Calculated properties

* net process consuming one MoF5(g) and 5/8 Si2H6(g) and releasing 5/4 SiF4(g) and 15/8 H2(g) per atom of solid Mo deposited: ωB97M(2) with measured sublimation enthalpies (remark: the same calculation in ωB97M-V missed its lab check) change in enthalpy on reaction, ΔH, at 298 K -7.23 eV